Computed values

zinc phosphide Zn4P (Pm-3m, #221) by PET-OMAD-S (machine-learned potential) => formation energy 0.4 eV per atom
ZrSi2O6 (C222, #21), under 5 GPa by r2SCAN (remark: doubtful) => hole mass (harmonic mean over directions) 1.732 m_e
NbW7 intermetallic (P4/mmm, #123), under 16 GPa by r2SCAN => volume 15 Å³ per atom
uranium iron silicide U2Fe3Si (P6_3/mmc, #194) by MACE-MPA-0 (machine-learned potential) => formation energy -0.4 eV per atom
nitrogen (P-1, #2), +1.5% axial strain in the [010] direction by GAM (remark: doubtful) => hole mass (harmonic mean over directions) 5.079 m_e
NbMo6 intermetallic (Fmmm, #69) by PET-OMAD-S (machine-learned potential) (remark: without LO-TO splitting) => highest zone-center phonon frequency 251 cm⁻¹
GaAl6NSb6 (Cm, #8) by r2SCAN => mean distance from the Sb site to its 4 nearest neighbours 2.658 Å
VTaSiC3 (P3m1, #156) by PET-MAD-S 1.6 (machine-learned potential) => lowest optical phonon at the zone centre (negative if imaginary) 125.5 cm⁻¹
Li2CdSiS2Te2 (C2, #5), in the unit cell of Li2ZnSiS2Te2 by PBEsol => shear modulus (Hill average) 11.97 GPa, Young's modulus (Hill average) 32.94 GPa, Poisson's ratio (Hill average) 0.376, longitudinal speed of sound in a polycrystal 3.745 km/s, transverse speed of sound in a polycrystal 1.671 km/s
Au3NbSeTe3 (R3m, #160) by HSE06 => formation energy -0.4 eV per atom
WTi5Al2 intermetallic (P-4m2, #115) by HSE06 (remark: doubtful) => volume 16 Å³ per atom
yttrium scandium indium nitride Y6ScInN8 (P2/m, #10), ε = +1.6% along [100], all other strain components zero by r2SCAN => mean electron effective mass 0.28 electron masses
strontium iron copper oxide Sr3Fe2CuO8 (Pmmm, #47) by r²SCAN-L => density of states within about 0.4 eV of the Fermi level 0.249 states/eV per atom, spin polarisation near the Fermi level -34.82 %, largest spin moment on one atom 3.015 μB
MgLaNi2In2 intermetallic (P-3m1, #164) by MACE-MPA-0 (machine-learned potential) => lowest optical phonon at the zone centre (negative if imaginary) 67.77 cm⁻¹
SnGe4S3Te2 (R3m), +2.4% biaxial strain in the (0001) plane by r2SCAN (remark: doubtful) => hole mass (harmonic mean over directions) 0.177 m_e
Hf3Zr2In3 (Immm), on the lattice of Hf3Ti2In3 by MACE-MPA-0 (machine-learned potential) => bulk modulus 146 GPa
ZrTi2GeO8 (Cm, #8), under 5 GPa by rigid-ion Morse (force field) => volume 12 Å³ per atom
Sc2AsPO6 (R3m, #160) by HSE06 => lattice constant a 5.695 Å, lattice constant c 15.46 Å, density 3.348 g/cm³, mean distance to the nearest neighbour 1.782 Å
Li2O (Pnma), at 12 GPa by HSE06 => mean electron effective mass 0.88 electron masses
indium thallium fluoride InTlF6 (R-3, #148) by DD-r²SCANH => calculated band gap 7.0 eV
niobium tungsten chromium nitride Nb4WCr3N4 (Amm2, #38), ε = +1% along [100], all other strain components zero by PBEsol => density of states within about 0.4 eV of the Fermi level 0.385 states/eV per atom, energy relative to the unstrained cell 2.007 meV/atom, uniaxial stress, positive in tension 5.597 GPa
SbPbF7 (P-1, #2), under 4 GPa by r²SCAN+rVV10 => lattice constant a 4.582 Å, lattice constant b 7.206 Å, lattice constant c 7.338 Å, density 6.811 g/cm³, mean distance to the nearest neighbour 1.976 Å, shortest distance from Sb to its first shell of neighbours 1.878 Å
TaV2Rh3Ni6 intermetallic (C2/m, #12), +4.5% biaxial strain parallel to (100) by HISS => calculated band gap 0.0 eV
Fe3Pd3Pt2Ni2 intermetallic (Pm, #6) by EAM (force field) => volume 13 Å³ per atom
Ba2SBr2 (R-3m, #166) by r²SCAN+rVV10 => volume 38 Å³ per atom
Pb4SSe2Te (F222, #22) by r2SCAN => median energy of the optical transitions 2.726 eV
NiAg6Al (P4/mmm) by EAM (force field) => shear modulus (Hill average) 35.56 GPa, Young's modulus (Hill average) 96.12 GPa, elastic constant C11 134.5 GPa, elastic constant C12 95.14 GPa, elastic constant C13 93.90 GPa, elastic constant C33 135.8 GPa
Hf4AgIn3 intermetallic (I4/mmm, #139) by optB88-vdW => density of states within about 0.2 eV of the Fermi level 0.773 states/eV per atom
HfTaNb2Ni4Si8 (I4mm, #107), ferromagnetic (110) planes stacked antiferromagnetically by HSEsol => net magnetic moment 0.0 μB per atom
Mg3ZnSTeSe2 (Amm2, #38) by PBEsol => volume 26 Å³ per atom
TiNb5Ga2C2 (Amm2), on the lattice of Zr5TiGa2C2 by PBEsol => bulk modulus 73 GPa
sodium silver gallium sulfide NaAgGa2S4 (I-42m, #121) by LDA => calculated smallest direct gap 1.103 eV